Computed values

Formula, System, Theory, Remark, ¹⁷O QCC (C_Q) [MHz]
amorphous InGaZnO4, "O atom (bonded to 1 In and 2 Ga at 1.84 to 2.16 Å), defect-free, quenched sample 2", r²SCAN with semicore states, such values missed their lab check; a learned potential made the glass, 4.88